Computed values

Si(111), with one H on each top Si atom, after adsorbing 2.6 HF per nm² (1.15 nm² cell) was studied in RPBE//r2SCAN+rVV10 (remark: a rebuilt layer, which a real surface needn't reach; r2SCAN+rVV10 missed its lab check on level shifts), where its vacuum-level shift ΔE$_{vac}$ from the unmodified surface, with the slab-interior potential as reference equals 0.49 eV. amorphous HfO$_{2}$ with an initial OH density of 6.7 × 10¹⁴ cm⁻², after adsorbing 3.3 × 10¹⁴ HF cm⁻² (1.20 nm² surface cell) was studied in HSE06//r2SCAN+rVV10 (remark: a rebuilt layer, which a real surface needn't reach; one patch of a glass that a learned potential made), where its vacuum-level shift ΔE$_{vac}$ from the unmodified surface, with the slab-interior potential as reference equals 0.49 eV. a rearranged form of bare β-Si3N4(0001), after replacing 2 N by 3 O at 1.3 places per nm² (1.50 nm² cell) was studied in HSE06//r2SCAN+rVV10 (remark: a rebuilt layer, which a real surface needn't reach), where its vacuum-level shift ΔE$_{vac}$ from the unmodified surface, with the slab-interior potential as reference equals 0.10 eV. Within rev-vdW-DF2//r2SCAN+rVV10, the hydroxylated (101) surface of α-cristobalite SiO$_{2}$, initially with 4.9 single silanol groups nm⁻², after adsorbing 1.2 HF nm⁻² (1.63 nm² surface cell) is found to have a vacuum-level shift ΔE$_{vac}$ from the unmodified surface, with the slab-interior potential as reference of 0.30 eV. Within RPBE//r2SCAN+rVV10, rearranged F-containing amorphous Al$_{2}$O$_{3}$ after replacement of 5.4 O/nm² with 2 F each (1.11 nm² surface cell) (remark: a rebuilt layer, which a real surface needn't reach; one patch of a glass that a learned potential made) is found to have a vacuum-level shift ΔE$_{vac}$ from the unmodified surface, with the slab-interior potential as reference of -0.20 eV. Within rev-vdW-DF2//r2SCAN+rVV10, hydroxylated MgO(111) with 13.1 bridging OH/nm², plus 6.6 adsorbed HF/nm² (0.92 nm² surface cell) (remark: a rebuilt layer, which a real surface needn't reach) is found to have a vacuum-level shift ΔE$_{vac}$ from the unmodified surface, with the slab-interior potential as reference of 2.01 eV. monolayer MoS2, after adsorbing 11.5 O per nm² (1.40 nm² cell) was studied in HSE06//r2SCAN+rVV10 (remark: a rebuilt layer, which a real surface needn't reach), where its vacuum-level shift ΔE$_{vac}$ from the unmodified surface, with the slab-interior potential as reference equals 1.65 eV. Within rev-vdW-DF2//r2SCAN+rVV10, initially bare rutile-phase TiO$_{2}$(110) with O replaced by F (2 F per O) at an areal density of 7.8 O nm⁻² (1.15 nm² surface cell) (remark: a rebuilt layer, which a real surface needn't reach; sensitive to the slab's thickness) is found to have a vacuum-level shift ΔE$_{vac}$ from the unmodified surface, with the slab-interior potential as reference of 1.36 eV. the initially bare (10$\bar{1}$0) surface of wurtzite ZnO, with 3.0 nm⁻² O each replaced by 2 Br (1.34 nm² surface cell) was studied in rev-vdW-DF2//r2SCAN+rVV10 (remark: a rebuilt layer, which a real surface needn't reach), where its vacuum-level shift ΔE$_{vac}$ from the unmodified surface, with the slab-interior potential as reference equals 0.49 eV. hydroxylated rutile SnO2(110), with 4.7 terminal OH and 4.7 bridging OH per nm², after replacing 2.3 OH per nm² by F (1.29 nm² surface cell) was studied in rev-vdW-DF2//r2SCAN+rVV10 (remark: sensitive to the slab's thickness), where its vacuum-level shift ΔE$_{vac}$ from the unmodified surface, with the slab-interior potential as reference equals 0.53 eV. Within r2SCAN+rVV10, the GaAs(110) surface carrying 4.4 adsorbed chlorine atoms per nm², with no adsorbates beforehand (1.35 nm² surface cell) (remark: a rebuilt layer, which a real surface needn't reach; this method missed its lab check on level shifts) is found to have a vacuum-level shift ΔE$_{vac}$ from the unmodified surface, with the slab-interior potential as reference of 0.84 eV. a rearranged form of amorphous InGaZnO4 with OH, after replacing 6.9 OH per nm² by F (1.16 nm² cell) was studied in RPBE//r2SCAN+rVV10 (remark: one patch of a glass that a learned potential made), where its vacuum-level shift ΔE$_{vac}$ from the unmodified surface, with the slab-interior potential as reference equals 1.68 eV. initially bare bixbyite In2O3(111), after adsorbing 3.4 HCl per nm² (1.78 nm² cell) was studied in rev-vdW-DF2//r2SCAN+rVV10, where its vacuum-level shift ΔE$_{vac}$ from the unmodified surface, with the slab-interior potential as reference equals 0.46 eV. Within RPBE//r2SCAN+rVV10, bare buckled-dimer Ge(100), p(2×2) cell, following nitrogen adsorption to 1.6 × 10¹⁴ cm⁻² (1.28 nm² surface cell) (remark: a rebuilt layer, which a real surface needn't reach; r2SCAN+rVV10 missed its lab check on level shifts) is found to have a vacuum-level shift ΔE$_{vac}$ from the unmodified surface, with the slab-interior potential as reference of -0.03 eV. Within rev-vdW-DF2//r2SCAN+rVV10, a rearranged, otherwise clean β-Ga$_{2}$O$_{3}$(010) slab with HCl adsorbed at an areal density of 5.1 nm⁻² (1.37 nm² surface cell) (remark: a rebuilt layer, which a real surface needn't reach) is found to have a vacuum-level shift ΔE$_{vac}$ from the unmodified surface, with the slab-interior potential as reference of -0.33 eV. GaN(0001) with every outermost Ga singly capped (OH:H$_{2}$O = 3:1), after adsorptive uptake of 1.9 HCl nm⁻² (1.05 nm² surface cell) was studied in rev-vdW-DF2//r2SCAN+rVV10 (remark: a rebuilt layer, which a real surface needn't reach; the polar slab has an unscreened field; the starting surface has a lower form), where its vacuum-level shift ΔE$_{vac}$ from the unmodified surface, with the slab-interior potential as reference equals 0.55 eV. initially clean diamond(100)-(2×1) with symmetric dimers after adsorption of 7.9 F atoms per nm² (1.01 nm² surface cell) was studied in r2SCAN+rVV10 (remark: r2SCAN+rVV10's magnetism here may be an artefact; this method missed its lab check on level shifts), where its vacuum-level shift ΔE$_{vac}$ from the unmodified surface, with the slab-interior potential as reference equals 1.01 eV. the AlN(10$\bar{1}$0) surface carrying 4.3 adsorbed chlorine atoms per nm², with no adsorbates beforehand (0.93 nm² surface cell) was studied in r2SCAN+rVV10 (remark: a rebuilt layer, which a real surface needn't reach), where its vacuum-level shift ΔE$_{vac}$ from the unmodified surface, with the slab-interior potential as reference equals 1.64 eV. H-capped Si$_{0.5}$Ge$_{0.5}$(100)-(2×1) (one H per dimer atom) after uptake of 4.9 HCl per nm² (1.23 nm² surface cell) was studied in RPBE//r2SCAN+rVV10 (remark: a rebuilt layer, which a real surface needn't reach; one random arrangement of the alloy; r2SCAN+rVV10 missed its lab check on level shifts), where its vacuum-level shift ΔE$_{vac}$ from the unmodified surface, with the slab-interior potential as reference equals 0.55 eV. reconstructed hydroxylated hexagonal La$_{2}$O$_{3}$(0001) with OH groups after adsorption of 3.3 HCl/nm² (1.20 nm² surface cell) was studied in RPBE//r2SCAN+rVV10 (remark: a rebuilt layer, which a real surface needn't reach), where its vacuum-level shift ΔE$_{vac}$ from the unmodified surface, with the slab-interior potential as reference equals 2.23 eV. hydroxylated monoclinic ZrO2(-111), with 4.5 bridging OH per nm², after adsorbing 1.5 HCl per nm² (1.33 nm² cell) was studied in HSE06//r2SCAN+rVV10 (remark: a rebuilt layer, which a real surface needn't reach), where its vacuum-level shift ΔE$_{vac}$ from the unmodified surface, with the slab-interior potential as reference equals 0.51 eV.